Task: estimate the RPBE//r2SCAN+rVV10 result for the reaction O-Ni(C5H5)* + H2 → O-NiH* + CpH (co-reactant's ligand exchange; following O-H* + NiCp2 → O-Ni(C5H5)* + CpH; the grafted Ni is bonded to one O of the surface) on α-cristobalite SiO₂(101) terminated by 4.9 non-geminal single silanol groups per nm² (cell cross-section 1.63 nm² parallel to the surface) (remark: not checked against measurements).
Answer: adsorption energy before reaction (negative if bound) 0.05 eV, reaction energy (from the separated reactants to the separated products) 1.54 eV, reaction energy (from the separated reactants to the separated products, at the best site found) 1.55 eV, reaction energy (from the separated reactants to the adsorbed products, before desorption) 0.05 eV and desorption energy of the gaseous product 1.48 eV